rev-vdW-DF2 run on Zr substituting for one Mo atom at a depth of 1.7 Å in Si-terminated hexagonal MoSi₂(101̄1) finished: height of Zr above the clean surface's top atoms = -1.34 Å, displacement of Zr from the lattice site = 0.34 Å, distance from Zr to the nearest Si = 2.64 Å, distance from Zr to the nearest Mo = 3.18 Å, Bader charge of Zr = 1.25 e, largest displacement of a host atom = 0.30 Å